Mo1 Re1 Se4 (P-6m2, hexagonal) / PBEsol / D(E) averaged from about 0.2 eV below to about 0.2 eV above E_F: 0.551 states/eV per atom
C1 Mo1 N1 Zr1 (P-3m1, trigonal) / r²SCAN / D(E) averaged from about 0.2 eV below to about 0.2 eV above E_F: 0.551 states/eV per atom
CdSi2 (R-3m) / r²SCAN / D(E) averaged from about 0.2 eV below to about 0.2 eV above E_F: 0.301 states/eV per atom
Co1 Ru1 Si4 (R-3m, rhombohedral), at p = 5 GPa / PBEsol / D(E) averaged from about 0.2 eV below to about 0.2 eV above E_F: 0.345 states/eV per atom
N3 Nb2 Ta4 (Cm, monoclinic) / PBEsol / D(E) averaged from about 0.2 eV below to about 0.2 eV above E_F: 0.365 states/eV per atom
ω-Ti / PBE / D(E) averaged from about 0.2 eV below to about 0.2 eV above E_F: 0.980 states/eV per atom / Fermi velocity averaged over the Fermi surface: 2.209 10⁵ m/s
Bi2 Cl2 Sb1 Ta1 (P-6m2, hexagonal) / PBE+D3(BJ) / D(E) averaged from about 0.2 eV below to about 0.2 eV above E_F: 0.447 states/eV per atom
Al1 Co1 Mn1 Si1 (F-43m, cubic), +1.5% [111] uniaxial strain / optB88-vdW (remark: doubtful) / D(E) averaged from about 0.2 eV below to about 0.2 eV above E_F: 0.686 states/eV per atom